Calculated properties

When a substitutional iron impurity at the lanthanum site in hexagonal lanthanum(III) oxide is calculated with r2SCAN, the unpaired electrons (charge -3) is 2, the local moment on the Fe atom (charge +3, in its PAW sphere) is 2.41 μB, the local moment on the Fe atom (charge +2, in its PAW sphere) is 2.31 μB, the local moment on the Fe atom (charge +1, in its PAW sphere) is 3.24 μB, the local moment on the Fe atom (charge 0, in its PAW sphere) is 3.97 μB and the local moment on the Fe atom (charge -1, in its PAW sphere) is 3.57 μB.